Simulation summary

At the RPBE//rev-vdW-DF2 level, the reaction N2* → 2 N* on Al/Cu-terminated θ-CuAl2(101) (remark: not checked against measurements; the surface itself rearranges) shows a reaction energy E_rxn, non-interacting separate adsorbates of -1.37 eV.

According to ωB97X-D3(BJ), the transition state of the gas-phase protolysis Rh(hfac)(CO)2 + HI → RhI(CO)2 + Hhfac (singlet path; Hhfac: hexafluoroacetylacetone (enol), hfac: hexafluoroacetylacetonate) has a bond-breaking Rh···O distance of 2.06 Å, a MBO of the breaking Rh–O bond of 0.39, a bond-breaking H···I distance of 1.63 Å, a MBO of the breaking H–I bond of 0.90, a d(Rh–I) of the forming bond of 2.68 Å and a Mayer's bond order for the nascent rhodium-iodine bond of 0.53.

At the r2SCAN+rVV10 level, a Ru atom (bonded to 6 C, and to 2 Ru and 2 Al of the surface) of intact adsorbed RuCp2 on bare RuAl(110) (coverage 1.00 per nm²) (remark: partly dissociated, with a bond stretched by over 18%; at best metastable, as a reacted form is lower) shows a minimum bond distance r_min(Ru–C) of 2.14 Å, a maximum bond distance r_max(Ru–C) of 2.35 Å, a shortest bond length Ru-Ru (to the surface) of 2.44 Å, a longest bond length Ru-Ru (to the surface) of 3.23 Å, a minimum Ru–Al bond distance to the substrate of 2.55 Å and a Ru-Al bond length to surface (max) of 2.60 Å.

At the r²SCAN level, an O atom (bonded to 1 In, 2 Ga and 1 Zn; 2.93 Å from the defect) at interstitial H (charge +1; as a hydroxyl; nearest metals Ga at 2.4 Å, Zn at 2.5 Å, Ga at 3.2 Å, Ga at 3.3 Å and In at 3.4 Å) in a-InGaZnO4 cooled at a rate of 270 × 10¹² K/s (remark: such values missed their lab check; a learned potential made the glass) shows a ¹⁷O C_Q of -1.65 MHz and an asymmetry parameter of the nuclear quadrupole interaction of 0.18.

According to ωB97M-V with measured sublimation enthalpies and rev-vdW-DF2's formation energy of the solid, the reaction 5 MoO2Cl2(g) + 11 Si2Cl6(g) + 10 H2(g) → Mo5Si3(s) + 19 SiCl4(g) + 10 H2O(g) (remark: this method missed its lab check) has a ΔHr at 298 K of -19.04 eV.

According to DD-PBE0, one water molecule incorporated either molecularly or dissociatively (two OH) in amorphous InGaO of composition In:Ga = 1:5 (at a site beside a void where it rests at charge 0 as two hydroxyls, with O bonded to Ga at 1.94 Å, In at 2.18 Å, In at 2.62 Å, and O bonded to Ga at 2.06 Å, In at 2.15 Å, Fermi level at the conduction band minimum, against water vapour) (remark: a learned potential made the glass; not checked against measurements, and a related check on crystals missed; without dispersion; one site in one model; includes a lasting rearrangement of the glass) has a formation energy in charge state 0 of -0.60 eV.

According to rev-vdW-DF2, NiCp(NO) adsorbed on Al/Ni-terminated NiAl(110) precovered with 2.1 CH3CH(CH2)CH3 per nm² (surface cell area 0.94 nm²) has a shortest nickel-nickel bond from adsorbate to surface of 2.45 Å, a closest Ni(ads)–Al(surf) contact of 2.56 Å, a closest N(ads)–Ni(surf) contact of 1.88 Å, a closest N(ads)–Al(surf) contact of 1.89 Å, a closest O(ads)–Al(surf) contact of 1.85 Å and a longest Ni–C bond in the adsorbed species of 2.17 Å.

At the HISS level, the hafnium-magnesium pair (Hf(Si)–Mg(Si)) in beta-Si3N4 (spin-polarized, total moment 0 μB at charge state 0 and 1 μB at charge state -1) (remark: a lower electronic state was found; other motions may carry the capture; the carrier moves to other atoms on the way, and a lower barrier may exist; one vibration describes it poorly; such barriers missed their lab check, and real ones can be far lower) shows a ΔEb for e⁻ capture (Marcus), initial charge state 0 of 0.52 eV.

At the r2SCAN molecular dynamics level, the recoil ejection of O from the surface of bare bixbyite Y2O3(111) (kick 25° from the outward normal at a random open azimuth to the O atom, which has 3 O-Y bonds to the surface and is outermost, 1.94 nm² cell at 0 K) (remark: not checked against measurements; a weaker kick sends it skimming sideways, and might free it in the end; from the kinematics of one elastic head-on hit from behind, so not a sputtering threshold) shows a binary-collision lower limit on the He ion energy needed for the threshold recoil of 19.0 eV, a binary-collision lower limit on the Ne ion energy needed for the threshold recoil of 12.4 eV, a binary-collision lower limit on the Ar ion energy needed for the threshold recoil of 14.9 eV, a binary-collision lower limit on the Kr ion energy needed for the threshold recoil of 22.6 eV, a binary-collision lower limit on the Xe ion energy needed for the threshold recoil of 31.5 eV and an electron energy Ee required to produce the threshold recoil in a head-on elastic collision of 82.3 keV.

At the HSE level, the silver-nitrogen pair (Ag(Zn)–N(O)) in zinc oxide ZnO (most stable configuration of each charge state) (remark: not checked against measurements) shows a defect level E(0/-1) − Ev, hydrostatic strain with ΔV/V₀ = -1.5% of 1.292 eV, a defect level E(0/-1) − Ev, hydrostatic strain with ΔV/V₀ = +1.5% of 1.290 eV, a (0/-1) charge transition level above the VBM at -2% biaxial strain in the (001) plane of 1.319 eV, a (0/-1) charge transition level above the VBM at +2% biaxial strain in the (001) plane of 1.283 eV, a (0/-1) charge transition level above the VBM at -1% strain under uniaxial stress along [100], most favorable defect orientation of 1.293 eV and a (0/-1) charge transition level above the VBM at +1% strain under uniaxial stress along [100], most favorable defect orientation of 1.288 eV.

According to r2SCAN+rVV10, oxygen vacancy (V_O) close to the interface between amorphous La2O3 and amorphous HfO2 (0.5 Å into the amorphous HfO2 from interface 1, total charge 0, reaction: the O vacancy + H2 → 2 H on its cations) (remark: one path at one site in one model; may include a change elsewhere in the stack; a lower spin state wasn't relaxed; not checked against measurements) has a reverse barrier of 3.39 eV.

At the LAK on r2SCAN geometries level, a Ga atom (bonded to 4 O; 2.50 Å from the defect) at an O vacancy holding two H (charge +2; as one H on metal and a hydroxyl; the missing O was bonded to 2 Ga and 1 Zn; nearest metals Ga at 1.8 Å, Ga at 2.1 Å, Zn at 2.5 Å, Ga at 2.9 Å and Ga at 3.1 Å) in amorphous GaZnO_x (Ga/Zn = 5/1) (remark: such values missed their lab check; a learned potential made the glass) shows a ⁷¹Ga NMR quadrupolar coupling parameter C_Q of -21.7 MHz.